{"compound": "Na2ZnSnO4", "space_group": "C2221", "system": "cell parameters taken from Na2ZnGeO4", "method": "r²SCAN", "calculated smallest direct gap [eV]": 2.366}
{"compound": "HfSiO4", "space_group": "P2", "method": "GLLB-SC", "calculated smallest direct gap [eV]": 8.345}